{"formula": "C6H4AgN5", "sg": "P-1", "xc": "r2SCAN+rVV10", "dNN(C–H) [angstrom]": 1.08, "nearest-neighbour spacing d(N–N) [angstrom]": 1.32, "dNN(C–N) [angstrom]": 1.33, "nearest-neighbour spacing d(C–C) [angstrom]": 1.39, "dNN(Ag–N) [angstrom]": 2.23}
{"formula": "Hf2VPd9", "sg": "P4/mmm", "xc": "r²SCAN", "nearest-neighbour spacing d(Pd–Pd) [angstrom]": 2.77, "dNN(V–Pd) [angstrom]": 2.77, "dNN(Hf–Pd) [angstrom]": 2.78}
{"formula": "SrCuAu4Al2", "sg": "R-3m", "xc": "r²SCAN", "dNN(Au–Al) [angstrom]": 2.62, "dNN(Cu–Au) [angstrom]": 2.64, "dNN(Sr–Au) [angstrom]": 3.26}
{"formula": "Ce2HfTiN5", "sg": "Cmc2_1", "xc": "r²SCAN", "dNN(Ti–N) [angstrom]": 1.91, "dNN(Hf–N) [angstrom]": 2.15, "dNN(Ce–N) [angstrom]": 2.31}
{"formula": "Zn5Ga4Al", "sg": "Pmmn", "xc": "r²SCAN", "dNN(Zn–Ga) [angstrom]": 2.60, "nearest-neighbour spacing d(Zn–Zn) [angstrom]": 2.60, "dNN(Ga–Al) [angstrom]": 2.69}
{"formula": "FeGaSbO6", "sg": "C2/c", "xc": "r2SCAN+U", "dNN(Ga–O) [angstrom]": 1.94, "dNN(Sb–O) [angstrom]": 1.95, "dNN(Fe–O) [angstrom]": 1.99}
{"formula": "Nb2Ni5Te6", "sg": "P-1", "xc": "r²SCAN", "nearest-neighbour spacing d(Ni–Ni) [angstrom]": 2.44, "dNN(Ni–Te) [angstrom]": 2.49, "dNN(Ni–Nb) [angstrom]": 2.62}
{"formula": "LiTlInF6", "sg": "P312", "xc": "r²SCAN", "dNN(Li–F) [angstrom]": 2.04, "dNN(In–F) [angstrom]": 2.08, "dNN(Tl–F) [angstrom]": 2.40}
{"formula": "Y3RhPt2Sn3", "sg": "P-62m", "xc": "r²SCAN", "dNN(Rh–Sn) [angstrom]": 2.74, "dNN(Pt–Sn) [angstrom]": 2.85, "dNN(Y–Pt) [angstrom]": 3.01}
{"formula": "ScPtSi", "sg": "Pnma", "xc": "r²SCAN", "dNN(Pt–Si) [angstrom]": 2.44, "dNN(Sc–Pt) [angstrom]": 2.86}
{"formula": "CoRhPt6", "sg": "P4/mmm", "xc": "r²SCAN", "dNN(Co–Pt) [angstrom]": 2.73, "nearest-neighbour spacing d(Pt–Pt) [angstrom]": 2.73, "dNN(Rh–Pt) [angstrom]": 2.75}
{"formula": "Hf3AlCN", "sg": "P-3m1", "xc": "r²SCAN", "dNN(Hf–C) [angstrom]": 2.22, "dNN(Hf–N) [angstrom]": 2.26, "dNN(Hf–Al) [angstrom]": 2.93}